DFT results

According to r2SCAN, an O atom (bonded to 1 Ga and 2 Zn; 3.97 Å from the defect) at interstitial H (charge +1; as a hydroxyl; nearest metals Zn at 2.4 Å, Ga at 2.4 Å, Zn at 2.4 Å, Ga at 2.6 Å and Zn at 3.0 Å) in amorphous GaZnO_x (Ga/Zn = 1/1) (remark: not checked against measurements; a learned potential made the glass; without the cell's charged background, about 0.2 eV higher per unit of positive charge; with the core hole its sign may differ) has an initial-state O 1s core-level shift (CLS) from the mean O binding energy in the defect-free film of -0.23 eV and an initial-state O 1s core-level shift (CLS) from the same atom's binding energy in the pristine structure of 0.16 eV.
According to r2SCAN, an O atom (bonded to 1 In and 3 Zn; 3.64 Å from the defect) at interstitial H (charge +1; as a hydroxyl; nearest metals Zn at 2.4 Å, Zn at 2.4 Å, Zn at 2.5 Å, Zn at 2.5 Å and In at 3.0 Å) in amorphous In-Zn oxide (In:Zn = 1:3) (remark: not checked against measurements; a learned potential made the glass; includes a lasting rearrangement of the glass; without the cell's charged background, about 0.2 eV higher per unit of positive charge; with the core hole its sign may differ) has an initial-state O 1s core-level shift (CLS) from the mean O binding energy in the defect-free film of 0.07 eV and an initial-state O 1s core-level shift (CLS) from the same atom's binding energy in the pristine structure of 0.30 eV.
At the r2SCAN level, an O atom (bonded to 1 In and 2 Ga; 3.60 Å from the defect) at an O vacancy (charge +2; the missing O was bonded to 2 In and 2 Ga; nearest metals Ga at 2.0 Å, Ga at 2.1 Å, In at 2.6 Å, In at 2.7 Å and In at 3.6 Å) in amorphous In-Ga oxide (In:Ga = 3:1) (remark: not checked against measurements; a learned potential made the glass; without the cell's charged background, about 0.2 eV higher per unit of positive charge; with the core hole its sign may differ) shows an initial-state O 1s core-level shift (CLS) from the mean O binding energy in the defect-free film of 0.03 eV and an initial-state O 1s core-level shift (CLS) from the same atom's binding energy in the pristine structure of -0.40 eV.
According to r2SCAN, an O atom (bonded to 2 Ga and 1 Zn; 3.18 Å from the defect) at an O vacancy (charge 0; the missing O was bonded to 2 Ga and 1 Zn; nearest metals Ga at 1.5 Å, Ga at 1.7 Å, Zn at 2.6 Å, Zn at 3.2 Å and Ga at 3.6 Å) in amorphous GaZnO_x (Ga/Zn = 2/1) (remark: not checked against measurements; a learned potential made the glass; with the core hole its sign may differ) has an initial-state O 1s core-level shift (CLS) from the mean O binding energy in the defect-free film of 0.02 eV and an initial-state O 1s core-level shift (CLS) from the same atom's binding energy in the pristine structure of -0.24 eV.
According to r2SCAN, an O atom (bonded to 3 Ga; 2.48 Å from the defect) at an O vacancy holding one H (charge -1; as H on metal; the missing O was bonded to 3 Ga; nearest metals Ga at 1.9 Å, Ga at 2.2 Å, Ga at 2.5 Å, Ga at 2.5 Å and Ga at 2.9 Å) in amorphous InGaO_x (In/Ga = 1/2) (remark: not checked against measurements; a learned potential made the glass; metals trap two of the electrons, and in HSE06 such forms are almost never as stable as charge +1; includes a lasting rearrangement of the glass; without the cell's charged background, about 0.2 eV higher per unit of positive charge; with the core hole its sign may differ) has an initial-state O 1s core-level shift (CLS) from the mean O binding energy in the defect-free film of 0.34 eV and an initial-state O 1s core-level shift (CLS) from the same atom's binding energy in the pristine structure of 0.11 eV.
According to r2SCAN, an O atom (bonded to 1 Ga and 3 Zn; 3.21 Å from the defect) at an O vacancy (charge 0; the missing O was bonded to 1 Ga and 3 Zn; nearest metals Ga at 1.6 Å, Zn at 1.6 Å, Zn at 2.1 Å, Zn at 2.4 Å and Ga at 3.4 Å) in amorphous oxide with a metal composition of In:Ga:Zn = 1:3:6 (remark: not checked against measurements; a learned potential made the glass; with the core hole its sign may differ) has an initial-state O 1s core-level shift (CLS) from the mean O binding energy in the defect-free film of 0.59 eV and an initial-state O 1s core-level shift (CLS) from the same atom's binding energy in the pristine structure of -0.09 eV.
At the r2SCAN level, an O atom (bonded to 1 Ga and 2 Zn; 2.97 Å from the defect) at an O vacancy (charge 0; the missing O was bonded to 2 Ga and 2 Zn; nearest metals Ga at 1.3 Å, Zn at 1.8 Å, Zn at 2.0 Å, Ga at 2.4 Å and Ga at 3.2 Å) in amorphous oxide with a metal composition of In:Ga:Zn = 1:2:1 (remark: not checked against measurements; a learned potential made the glass; includes a lasting rearrangement of the glass; with the core hole its sign may differ) shows an initial-state O 1s core-level shift (CLS) from the mean O binding energy in the defect-free film of 0.25 eV and an initial-state O 1s core-level shift (CLS) from the same atom's binding energy in the pristine structure of 0.17 eV.
At the r2SCAN level, an O atom (bonded to 1 In and 3 Zn; 3.21 Å from the defect) at an O vacancy (charge 0; the missing O was bonded to 3 In; nearest metals In at 2.0 Å, In at 2.3 Å, In at 2.6 Å, Zn at 3.2 Å and Zn at 3.3 Å) in amorphous InZnO_x (In/Zn = 1/1) (remark: not checked against measurements; a learned potential made the glass; it may ionize in a larger cell; with the core hole its sign may differ) shows an initial-state O 1s core-level shift (CLS) from the mean O binding energy in the defect-free film of 0.57 eV and an initial-state O 1s core-level shift (CLS) from the same atom's binding energy in the pristine structure of 0.19 eV.